r²SCAN + SOC predicts that n-type conduction in zirconium molybdate (P-3m1) has a Seebeck coefficient S at T = 900 K and doping concentration 1e+18 cm⁻³ of -737 μV K⁻¹, a Seebeck coefficient S at T = 900 K and doping concentration 1e+19 cm⁻³ of -539 μV K⁻¹, a Seebeck coefficient S at T = 900 K and doping concentration 1e+20 cm⁻³ of -342 μV K⁻¹ and a Seebeck coefficient S at T = 900 K and doping concentration 1e+21 cm⁻³ of -156 μV K⁻¹. r²SCAN+rVV10 gives molybdenum sulfide selenide (P-3m1) (T/K = 300) a κ_lat (a axis) of 66 W/m-K, a lattice thermal conductivity along [010] of 66 W/m-K and a κL along c of 2.5 W/m-K. DFT-r2SCAN predicts that RuMg2H6 (Fm-3m) has an E_f of -0.40 eV atom⁻¹. r²SCAN and r²SCAN+rVV10 gives niobium oxytrichloride (P-421m) a high-frequency dielectric constant ε∞ of 3.85, an ionic permittivity of 3.09, a refractive index of 1.96, a birefringence δ of 0.086, a normal-incidence reflectivity from ε∞ of 0.106 and a clamped-ion polarisability of 13.3 Å³ per formula unit.